r2SCAN gives BaLaPd2 (space group P2_1/m) a compression modulus of 46 GPa.
r2SCAN+rVV10 predicts that Na2Ca2SiTe (space group R-3m) has a shear modulus of elasticity of 20 GPa and a Young's modulus of 49 GPa.
r2SCAN+rVV10 predicts that CsTeO2F (space group Cm) has a volume per atom of 20 Å3/atom.
r2SCAN+D4 predicts that Ra2P (space group P-3m1) has a D_calc of 4.87 g/cm^3.
r2SCAN gives Th3Au4Sn4 (space group I-42m) a ΔEf of -0.6 eV atom⁻¹.
r2SCAN+rVV10 gives KTaTe2 (space group P63/mmc) a shear modulus of elasticity of 34 GPa and a Young's modulus of 83 GPa.
LDA predicts that a (321)-oriented Ir3Sn7 surface (space group Im-3m) has a work function Φ of 4.6 eV.
r2SCAN+rVV10 gives Ag2NiSiSe4 (space group P1) a maximum local magnetic moment of 1.31 Bohr magnetons, a magnetization of 0.00 T and a ferromagnetic stabilization energy relative to the lowest competing magnetic order of -12 meV per magnetic atom.
r2SCAN+rVV10 gives HgIn14Se14 (space group R3) a D_calc of 5.50 g/cm^3, an energy above the convex hull of competing phases of 47 meV per atom and an E_coh per atom of 3.19 eV atom⁻¹.
r2SCAN gives Ba5Sc2NbO9Br2 (space group P4mm) (remark: the magnetic order is undecided) a maximum local magnetic moment of 0.31 Bohr magnetons, a magnetization of 0.02 T, an absolute spin polarisation at the Fermi level of 79 % and a ferromagnetic stabilization energy relative to the lowest competing magnetic order of 0.0 meV per magnetic atom.
G₀W₀@r2SCAN, with the vacuum from r2SCAN predicts that a (110)-oriented MgGaAlO4 surface (space group Imma) (against: water) has a G0W0 ionization potential of 8.39 eV and an EA (G0W0) of 1.82 eV.
r2SCAN+rVV10 predicts that NaCa3MgRu2Si2 (space group P4/nmm) has a D_calc of 3.16 g/cm^3, an energy above the convex hull of competing phases of 34 meV per atom, an E_coh per atom of 4.08 eV atom⁻¹ and a density of states at the Fermi level of 0.55 per eV per atom.
r2SCAN+rVV10 predicts that CoSiN2 (space group Pna21) has a volume per atom of 10 Å3/atom.
r2SCAN+rVV10 predicts that the (310) surface of Mg4CdS5 (space group I4/m) (atoms: as cut, against: water) has a semilocal ionisation potential IP = E_vac − EV of 4.89 eV and an electron affinity (semilocal DFT) of 2.29 eV.
r2SCAN+rVV10 predicts that KSc3O5 (space group C2/m) has a computed E_gap of 3.5 eV.
r2SCAN gives a (010)-oriented YMg5 surface (space group P2_1/m) an E_surf of 0.8 J/m2.
r2SCAN predicts that a (10-10)-oriented La3TaSe3S4 surface (space group P6_3) has an ionization potential of 5.5 eV.
r2SCAN+rVV10 gives Si2OTeF4 (space group Cmcm) a shear modulus of elasticity of 11 GPa and a Young's modulus of 27 GPa.
r2SCAN+U predicts that V5W3O20 (space group P1) has a ΔEf of -2.3 eV atom⁻¹.
r2SCAN predicts that Ba3SnO5 (space group P4/mmm) has a volume per atom of 18 Å3/atom.
r2SCAN predicts that a (011)-oriented Zr3GaN surface (space group Cmcm) has a work function Φ of 3.6 eV.
r2SCAN predicts that a He_i center in Pd6SiAs (space group Pmc2_1) has a single-atom helium binding energy in the host of -2.44 eV, an effective volume of one added helium atom of 10.0 Å^3 and a change in the cell's net magnetic moment due to a single helium interstitial of 0.00 Bohr magnetons.
r2SCAN gives Hf2NbC2 (space group C2/c) a shear modulus of elasticity of 132 GPa and a Young's modulus of 323 GPa.
r2SCAN gives a (12-31)-oriented CrFe2 surface (space group P-3m1) a work function Φ of 4.1 eV.